DFT results

Task: estimate the HISS result for Ti on La's site in hexagonal La2O3 [P-3m1] (net spin 1 μB at charge 0 and 0 μB at charge -1, in a metastable form at charge -1) (remark: a lower electronic state was found; such values missed their lab check).
Answer: vertical photoionisation energy for electron release from charge state -1 1.36 eV